With optB88-vdW//rev-vdW-DF2, we obtain for AlI2* + CuCl* -> AlClI2* + Cu* on Al/Cu-terminated θ CuAl2 (101) (remark: the same calculation in rev-vdW-DF2 missed its lab check; the saddle is only one stage's, and another may be higher; DFT didn't follow the whole path) an activation barrier from the separately adsorbed reactants of 0.01 eV. Calculations on the CH2CHCHCH + O → CH2CHCCH + OH reaction with all species adsorbed on Ir(100) with optB88-vdW//rev-vdW-DF2 (remark: the same calculation in rev-vdW-DF2 missed its lab check) yield an activation barrier from the separately adsorbed reactants of 1.39 eV. With rev-vdW-DF2, we obtain for the reaction Mo(C6H6)2* + O* → Mo(C6H6)* + cyclo[CH(O)CHCHCHCHCH]* on Mo(111) (remark: this method missed its lab check; the path may rise further; only an estimate, as no saddle converged) an activation barrier from the separately adsorbed reactants of 0.81 eV. Calculations on NH3_ads + Br_ads → NH2_ads + HBr_ads on the Al-terminated D023-ZrAl3(110) surface with rev-vdW-DF2 (remark: this method missed its lab check) yield an activation barrier from the separately adsorbed reactants of 1.59 eV. Calculations on the reaction Ru(acac)2(CO)2* + O* → Ru(acac)2(CO)* + CO2* on Ru(10-11) (acac: acetylacetonate) with optB88-vdW//rev-vdW-DF2 (remark: the same calculation in rev-vdW-DF2 missed its lab check; the barrier may be far too high, as the path may not begin at the reactant's lowest pose; only an estimate, as no saddle converged) yield an activation barrier from the separately adsorbed reactants of 1.76 eV. With r2SCAN+rVV10//rev-vdW-DF2, we obtain for the reaction Ru(Me-amd)2(CO)2* + H* → Ru(Me-amd)(CO)2* + HMe-amd* on Ru/Si-terminated CsCl-type RuSi(110) (HMe-amd: N,N'-dimethylacetamidine, Me-amd: N,N'-dimethylacetamidinate) (remark: the same calculation in rev-vdW-DF2 missed its lab check; the saddle is only one stage's, and another may be higher; the barrier may be far too high, as the path may not begin at the reactant's lowest pose; DFT didn't follow the whole path) an activation barrier from the separately adsorbed reactants of 0.82 eV. Calculations on the CHCHCHCHCHCHO + O → CHCHCCHCHCHO + OH reaction with all species adsorbed on Rh(100) with rev-vdW-DF2 (remark: this method missed its lab check) yield an activation barrier from the separately adsorbed reactants of 1.55 eV. Calculations on the reaction Pt(CH3)2(cod)* + O* → Pt(cyclo[CH2CH2CHCHCH2CHCHCH])(CH3)2* + OH* on Pt(111) (cod: 1,5-cyclooctadiene) with optB88-vdW//rev-vdW-DF2 (remark: the same calculation in rev-vdW-DF2 missed its lab check) yield an activation barrier from the separately adsorbed reactants of 1.04 eV. Calculations on the surface reaction Hf(NH)I3* + H* ⟶ Hf(NH)I2* + HI* on the Hf/N-terminated HfN(100) slab with r2SCAN+rVV10//rev-vdW-DF2 (remark: the same calculation in rev-vdW-DF2 missed its lab check; freeing the products takes more than this barrier; a reactant or product has no intact minimum) yield an activation barrier from the separately adsorbed reactants of 3.30 eV. Calculations on the reaction of adsorbed H2O with adsorbed O to form 2 adsorbed OH on aluminum-terminated Ni2Al3(10-11) with RPBE//rev-vdW-DF2 yield an activation barrier from the separately adsorbed reactants of 0.17 eV. With rev-vdW-DF2, we obtain for the reaction ScCp3* + H* → ScCp2* + CpH* on Al/Sc-terminated Al3Sc(111) precovered with 6.9 H per nm² (2.03 nm² cell) (remark: this method missed its lab check on clean surfaces' barriers; the surface itself rearranges; the search may have missed a lower arrangement of the layer; a lower path, on which other bonds change too, may exist; only an estimate, as no saddle converged) an activation barrier from the separately adsorbed reactants of 2.01 eV. With r2SCAN+rVV10//rev-vdW-DF2, we obtain for the reaction MoO2Cl2* + H* → MoO2Cl* + HCl* on Si-terminated Mo3Si(110) precovered with 14.8 H per nm² (1.35 nm² cell) (remark: the same calculation in rev-vdW-DF2 missed its lab check on clean surfaces' barriers; the layer rearranges into a higher form than its reference, and a lower one may exist; an adsorbed state may be short-lived) an activation barrier from the separately adsorbed reactants of 1.07 eV. Calculations on the reaction Ni(tmeda)Cl* + Al(CH3)3Cl* → Ni(tmeda)(CH3)Cl* + Al(CH3)2Cl* on Al-terminated NiAl(100) (tmeda: tetramethylethylenediamine) with RPBE//rev-vdW-DF2 (remark: a bond is so stretched that an adsorbate may be little more than its pieces; close to its periodic image, so may depend on the cell's size; the barrier may be far too high, as the path may not begin at the reactant's lowest pose; only an estimate, as no saddle converged) yield an activation barrier from the separately adsorbed reactants of 1.06 eV.